Simulation summary

Calculations on Sn<sub>4</sub>GeC<sub>3</sub> in No. 215 with DFT-r2SCAN yield an energy of mixing from SnC and SnGe in the F-43m structure of 229.4 meV/atom.